a wurtzite-phase Al0.67Sc0.33N(0001) layer between two molybdenum (110) contacts held at the same potential (8 cation planes thick, ordered alloy with zigzag chains of the rarer cation, bcc Mo strained to fit the film, abrupt single-domain model, with W in place of the metal of the electrode's first plane at its top interface) was studied in RPBE on r2SCAN+rVV10 geometries (remark: not checked against measurements; such voltages were far off in lab checks, mostly with the wrong sign), where its built-in voltage (Φ_Bn,top − Φ_Bn,bottom)/q at D = 0 equals -0.01 V.
a wurtzite-phase AlN(0001) layer between two platinum (111) contacts held at the same potential (8 cation planes thick, fcc Pt strained to fit the film, abrupt single-domain model, with 1/3 N removed for each outermost cation at its top interface) was studied in TASK on r2SCAN+rVV10 geometries (remark: not checked against measurements; an electrode reconstructed; such voltages were far off in lab checks, mostly with the wrong sign), where its built-in voltage (Φ_Bn,top − Φ_Bn,bottom)/q at D = 0 equals -1.53 V.